Simulation summary

We ran G0W0@ωB97X-D3(BJ)//ωB97X-D3(BJ) on gaseous SnCl3(OPh) (name: trichloro(phenoxo)tin) (remark: not checked against measurements) and found that its ionization energy of occupied level 20, counted from the highest, degenerate levels grouped is 26.4 eV and its ionization energy of occupied level 21, counted from the highest, degenerate levels grouped is 31.3 eV.
When aqueous Si-N bond scission in Si(NHSiH₃)(NH₂)₂-NH₂ (a cluster representing silicon nitride) by H₃PO₄ in the presence of H₃O⁺ (3 extra explicit H2O, [preassociated etchant] = 1 M, associative alternative to the lowest-energy path found) is calculated with PBE0-D3(BJ)/SMD//B3LYP-D4 (remark: this method missed its lab check; ωB97M-V's Si-N barriers are far below those from measured etch rates), the free energy of activation ΔG_act (25 °C, max. rise from reactants or any prior minimum) is 41.3 kJ/mol.